First-principles data

At the r2SCAN level, V5Se4 [I4/m] shows an elastic constant C33 of 162.2 GPa, an elastic constant C44 of 84.33 GPa, a Poisson's ratio (Hill average) of 0.253, a longitudinal speed of sound in a polycrystal of 5.467 km/s, a transverse speed of sound in a polycrystal of 3.143 km/s and an elastic Debye temperature of 413.0 K.